Simulation summary

| Crystal | Symmetry | Theory | ρ_calc [g/cm^3] | Decomposition energy ΔEd (compound minus competing phases) [meV per atom] | Energy of cohesion [eV/atom] |
|---|---|---|---|---|---|
| trigonal Mg7O6(OH)2 | P-3m1, No. 164 | r²SCAN | 3.31 | 10 | 4.95 |
| orthorhombic LaTaON2 | Fmmm, No. 69 | r2SCAN+rVV10 | 9.27 | 47 | 7.27 |